We ran r2SCAN+rVV10 on a freestanding anatase-phase (I41/amd) TiO2 nanosheet with (100) faces and 8 cation layers (uncapped, biaxial strain: +2%) (remark: not checked against measurements; these methods wrongly put other TiO2 phases below rutile) and found that its energy relative to the bulk rutile (P42/mnm) phase without strain is 312.5 meV per cation and its energy of the equally strained crystal that it was cut from relative to the bulk rutile (P42/mnm) phase without strain is 20.5 meV per cation.